First-principles data

LAK run on F_O in a stack of (010)-oriented m-HfO2 between (001)-oriented TiN electrodes with an O excess of 7.5 nm⁻², 1.6 angstrom from the electrode's outer atomic plane at interface no. 1, bonding partners 1 Hf and 1 Ti, 9.4×10¹³ per square centimetre (remark: one site in one model; only its sign was checked against measurements) finished: electron Schottky barrier shift (positive if the effective work function rises) = -0.08 eV